TaNbCSe₂ [C2/m, monoclinic] was studied in rVV10, where its bulk modulus B equals 68 GPa.

YAg [Pm-3m] was studied in DFT (PBEsol), where its electronic mean free path ℓ at 300 K equals 7.392 nm.